HSE06 hybrid DFT gives CsAg2Cl3 [Immm, orthorhombic] a calculated direct gap Eg^dir of 3.73 eV.

r2SCAN meta-GGA gives TiNb3O6 [R-3] a theoretical density of 5.37 g/cm³, a decomposition energy ΔEd (compound minus competing phases) of -53 meV/atom and a cohesive energy of 6.89 eV per atom.

r2SCAN meta-GGA predicts that Mn4Co5Ga(01-12) [R-3m, rhombohedral] has a surface energy σ of 2.34 J/m².

r2SCAN meta-GGA gives Ca4ZnO5(130) [I4, tetragonal] a surface energy σ of 0.73 J/m².

r2SCAN meta-GGA predicts that B2 nickel monoaluminide [Pm-3m, cubic] has a modulus of rigidity (G) of 85 GPa and a Young's modulus E of 220 GPa. In the lab, it shows a shear modulus of 71.5 GPa (B2, 298 K) and a Young's modulus of 206 GPa (B2).

HSE06 hybrid DFT gives O'3-NaNiO2 [C2/m] a magnetic moment of 0.00 μB/atom.

derived from AFQMC on cohesion (with the RPA's size correction) predicts that BaMg2(PO4)2 [P-3] has a correlation energy contribution to cohesion of 1.82 eV per atom.

HSE06 hybrid DFT gives Sr3CaCl4F4 [P4mm, tetragonal] a calculated energy band gap of 7.15 eV.

the RPA on a second structure type (on r²SCAN's orbitals) predicts that LaPdBi [F-43m] has a RPA relative energy of the PbFCl-type structure of 111 meV/atom and an abs(ΔE_RPA) vs. the PbFCl-type phase of 111 meV/atom.

HSE06 hybrid DFT predicts that stannite Ag2CdGeSe4 has a Young's modulus E of 43.4 GPa, a modulus of rigidity (G) of 16 GPa, a bulk modulus of elasticity of 50 GPa and an AU of 0.75.

r2SCAN meta-GGA predicts that Cu2GaAlS4 [I-4] has a volume per atom of 18.5 Å^3/atom.

r²SCAN+rVV10 gives Ca3SbBO3 [P63/mmc] a magnetic moment of 0.00 μB/atom.

r2SCAN meta-GGA gives Ag2ZrTeO6 [R3, rhombohedral] an enthalpy of formation of -1.55 eV per atom.

r2SCAN meta-GGA predicts that Ru7Rh [P-6m2] has a theoretical density of 12.45 g/cm³, a decomposition energy ΔEd (compound minus competing phases) of 5 meV/atom, a cohesive energy of 6.19 eV per atom and a density of states at the Fermi level of 0.84 per eV per atom.

HSE06 with spin-orbit coupling where it matters, at 300 K predicts that ullmannite-type IrSbSe [P213] (carriers: electrons) has a HSE06 electron DOS mass of 3.69 m₀.

r2SCAN meta-GGA predicts that YAgTe2 [P-42_1m, tetragonal] has a magnetic moment of 0.00 μB/atom.

r2SCAN meta-GGA predicts that Fe2Ni3 [C2/m, monoclinic] has a bulk modulus of 199 GPa.

r2SCAN meta-GGA gives Ti2InN MAX phase a magnetic moment of 0.00 μB/atom.

AFQMC on the volume (with the RPA's size correction) predicts that Sc2TiO5 [Cmcm] has an equilibrium volume V0 from auxiliary-field QMC of 12.43 Å^3/atom, a ΔV/V (AFQMC − DFT) of -0.5 % and an AFQMC bulk modulus of 168.7 GPa.

r²SCAN+rVV10 gives β-copper(II) hypophosphite a modulus of rigidity (G) of 12 GPa and a Young's modulus E of 32 GPa.

r²SCAN+rVV10 gives Ac3SnI3 [I4_132, cubic] an enthalpy of formation of -1.37 eV per atom.

HSE06 hybrid DFT predicts that CdCrO(PO4) [C2/c] has a volume per atom of 11.3 Å^3/atom.

r2SCAN meta-GGA gives Th4CSe3 [Cmmm, orthorhombic] a volume per atom of 24.8 Å^3/atom.

r2SCAN meta-GGA predicts that SrAlSiH [P3m1, trigonal] has a modulus of rigidity (G) of 44 GPa and a Young's modulus E of 105 GPa.